DFT results

When NiAs-type ScTe (P6<sub>3</sub>/mmc) is calculated with LDA (remark: doubtful), the average Fermi velocity is 3.115 10⁵ m/s.